First-principles data

Cr₂Ni₉Ge (chromium nickel germanide) in No. 123; r²SCAN; EFG tensor eigenvalue V_zz for Cr: 0.23 ×10²¹ V/m²; η of the EFG at Cr: 0.00; magnitude of C_Q(Cr): 0.835 MHz; position of the highest-frequency peak in the chromium NQR spectrum: 0.417 MHz; EFG tensor eigenvalue V_zz for Ge: 0.07 ×10²¹ V/m²; η of the EFG at Ge: 0.00